DFT results

Calculations on YNaOS in R-3m with PBEsol yield a me* of 0.41 m_e.
Calculations on Te₄TiZr in P2/m, No. 10 with rVV10 yield a cell volume per atom of 29.7 Å^3/atom.